At the HSE06 on r2SCAN geometries level, an extra Rh atom in amorphous HfO2 (charge +3, Fermi level at mid-gap, mean over cells' lowest sites) (remark: not checked against measurements; a learned potential made the glass; the glass settled further in some cells) shows a solution energy referenced to the isolated Rh atom of -1.87 eV.
According to optB86b-vdW on r2SCAN geometries, interstitial Cu in TiN [Fm-3m] (remark: not checked against measurements) has a heat of solution of Cu from bulk copper of 7.64 eV.
According to PBEsol on rescaled r2SCAN geometries, oxygen trapped by the cobalt vacancy in CoSi [P213, #198] (O neighboring 2 Si and 1 Co, vacancy creation included, reference states: O2(g) for added O, elemental cobalt for removed Co) (remark: not checked against measurements) has a heat of solution without zero-point correction of 1.05 eV and a heat of solution with the ZPE correction calculated in r2SCAN of 1.10 eV.
According to r2SCAN on r2SCAN+rVV10 geometries, one CO molecule in a-Si:H with 10 at.% H (H12Si108 model) (lowest-energy solute site in one amorphous cell, centred 2.34 Å from the nearest atom of the solute-free host, minimum solute–host separation r(C–H) = 2.35 Å) (remark: not checked against measurements; a learned potential made the glass; for the intact gas, which may also react with the glass) has an incorporation energy E_inc (free-gas reference, negative means bound) of 0.22 eV.
At the PBEsol on rescaled r2SCAN geometries level, oxygen trapped by the titanium vacancy in TiB2 [P6/mmm, #191] (O coordinated by 2 B, vacancy formation energy included, O referenced to O2 gas and removed Ti to elemental Ti) (remark: not checked against measurements) shows a heat of solution without zero-point correction of 5.86 eV and a heat of solution with the ZPE correction calculated in r2SCAN of 5.91 eV.
At the RPBE on rescaled r2SCAN geometries level, fluorine trapped by the cobalt vacancy in CoAl [Pm-3m, #221] (relative to the vacancy-free host, F adjacent to 1 Co and 4 Al, HF as F source and H2 as by-product, pure Co as reservoir for the removed Co) (remark: not checked against measurements; run without spin, though r2SCAN would give the crystal moments) shows a heat of solution without zero-point correction of 2.61 eV and a heat of solution with the ZPE correction calculated in r2SCAN of 2.53 eV.
At the rev-vdW-DF2 on r2SCAN+rVV10 geometries level, one Kr atom in CH2-bridged OSG (SiCOH) with CH2 at 25% of the bridging sites (modeled as Si32C16O48H32) (lowest-energy solute site in one amorphous cell, centred 2.96 Å from the nearest atom of the solute-free host, minimum solute–host separation r(Kr–H) = 3.00 Å) (remark: not checked against measurements; the glass is a bond-switching model) shows an incorporation energy E_inc (free-gas reference, negative means bound) of -0.28 eV.
At the r²SCAN level, Co at an interstitial site (Co_i) in Nb [Im-3m, #229] (remark: not checked against measurements) shows a heat of solution of Co from bulk cobalt of 2.06 eV.
At the PBE0-D3(BJ) on r2SCAN+rVV10 geometries level, one Ne atom in SiO2 glass (lowest-energy solute site in one amorphous cell, centred 3.02 Å from the nearest atom of the solute-free host, minimum solute–host separation r(Ne–O) = 3.04 Å) (remark: not checked against measurements; a learned potential made the glass) shows an incorporation energy E_inc (free-gas reference, negative means bound) of -0.09 eV.
At the optB86b-vdW on r2SCAN geometries level, Ni on Al's site in CuAl2 [I4/mcm] (remark: not checked against measurements) shows an E_sol(Ni), μ_Ni = E_bulk(Ni), μ_Al = E_bulk(Al) of 0.30 eV.
At the RPBE on r2SCAN geometries level, interstitial Cu in amorphous Hf41Si11N48 (largest interstitial voids as initial sites, relaxed, arithmetic mean over sites) (remark: not checked against measurements; a learned potential made the glass) shows a heat of solution relative to bulk Cu of 0.69 eV.
According to PBE0-D3(BJ) on r2SCAN+rVV10 geometries, one CO molecule in Si22C22O33H66 supercell representing low-k OSG (SiCOH) with one terminal methyl per Si (lowest-energy solute site in one amorphous cell, centred 2.43 Å from the nearest atom of the solute-free host, minimum solute–host separation r(O–H) = 2.67 Å) (remark: not checked against measurements; the glass is a bond-switching model) has an incorporation energy E_inc (free-gas reference, negative means bound) of -0.22 eV.
According to PBEsol on r2SCAN geometries, an additional Mo atom in carbon-doped oxide (SiCOH) with one methyl per Si atom (charge state +1, E_F at midgap, averaged over the lowest-energy site of each cell) (remark: not checked against measurements; the glass is a bond-switching model) has a heat of solution relative to bulk Mo of 5.51 eV and a solution energy referenced to the isolated Mo atom of -1.61 eV.
According to r2SCAN on r2SCAN+rVV10 geometries, one He atom in InGaZnO4 glass (lowest-energy solute site in one amorphous cell, centred 2.49 Å from the nearest atom of the solute-free host, minimum solute–host separation r(He–O) = 2.55 Å) (remark: not checked against measurements; a learned potential made the glass) has an incorporation energy E_inc (free-gas reference, negative means bound) of 0.13 eV.
At the rev-vdW-DF2 on r2SCAN+rVV10 geometries level, one He atom in Si3N4 glass (lowest-energy solute site in one amorphous cell, centred 2.38 Å from the nearest atom of the solute-free host, minimum solute–host separation r(He–N) = 2.43 Å) (remark: not checked against measurements; a learned potential made the glass) shows an incorporation energy E_inc (free-gas reference, negative means bound) of 0.32 eV.
According to r2SCAN+rVV10, one Xe atom in hydrogenated amorphous silicon carbide (a-SiC:H, 42 at.% H, Si40C44H60 cell) (lowest-energy solute site in one amorphous cell, centred 2.2 Å from the nearest atom of the solute-free host, minimum solute–host separation r(Xe–H) = 2.53 Å) (remark: not checked against measurements; the glass is a bond-switching model) has an incorporation energy E_inc (free-gas reference, negative means bound) of 0.66 eV and a zero-point energy correction to the solution energy of 0.02 eV.
According to optB86b-vdW on r2SCAN geometries, a substitutional W impurity at the Si site (WSi) in Ti5Si3 [P63/mcm, #193] (rich conditions defined by equilibrium with the elemental solids or by vacancy formation energies falling to zero, other intermetallic or compound phases disregarded) (remark: not checked against measurements) has an E_sol(W), Ti-rich, μ_W = E_bulk(W) of 1.19 eV and an E_sol(W), Si-rich, μ_W = E_bulk(W) of 3.25 eV.
At the r²SCAN level, Ru at an interstitial site (Ru_i) in Ta2AlC [P63/mmc, #194] (remark: not checked against measurements) shows a heat of solution of Ru from bulk ruthenium of 1.33 eV.
At the PBEsol on r2SCAN geometries level, Si on Al's site in RuAl [Pm-3m] (rich limits set by the pure elements or spontaneous vacancies, ignoring other compounds) (remark: not checked against measurements) shows an E_sol(Si), Ru-rich, μ_Si = E_bulk(Si) of -1.88 eV and an E_sol(Si), Al-rich, μ_Si = E_bulk(Si) of -0.63 eV.
According to HSE06 on r2SCAN geometries, interstitial Rh in amorphous Si3N4 (charge state +3, E_F at midgap, averaged over the lowest-energy site of each cell) (remark: not checked against measurements; a learned potential made the glass; charge or spin leaves the guest in some cells; an electronic state is unsure; the guest binds to a flaw of the glass in some cells) has a solution energy referenced to the isolated Rh atom of 0.22 eV.
At the RPBE on rescaled r2SCAN geometries level, the bound vacancy–fluorine pair in Cu [Fm-3m, #225] (F coordinated by 12 Cu, vacancy formation energy included, F referenced to gas-phase F2) (remark: not checked against measurements; it has a very soft mode at the vacancy, so its vibrations are rough) shows a heat of solution with the ZPE correction calculated in r2SCAN of -0.51 eV.
According to rev-vdW-DF2 on r2SCAN+rVV10 geometries, one triplet O2 molecule in amorphous SiO2 with one OH group to six Si (modelled as Si36O75H6) (at one cell's lowest site, centred 3.07 Å from the nearest atom of the undisturbed glass, closest contact O to H 2.84 Å) (remark: not checked against measurements; the glass is a bond-switching model; the search can miss sites where the gas takes an electron or reacts) has an incorporation energy E_inc (free-gas reference, negative means bound) of -0.24 eV.
At the r²SCAN level, Na on Al's site in TiAlN2 [I41/amd] (an ordered alloy) (remark: not checked against measurements) shows an E_sol(Na), μ_Na = E_bulk(Na), μ_Al = E_bulk(Al) of 1.34 eV.
At the PBE0-D3(BJ) on r2SCAN+rVV10 geometries level, one HCl molecule in glassy phosphosilicate network of composition Si32P4O74 with 0.125 P atoms per Si (lowest-energy solute site in one amorphous cell, centred 3.22 Å from the nearest atom of the solute-free host, minimum solute–host separation r(H–O) = 1.96 Å) (remark: not checked against measurements; the glass is a bond-switching model; for the intact gas, which may also react with the glass) shows an incorporation energy E_inc (free-gas reference, negative means bound) of -0.45 eV.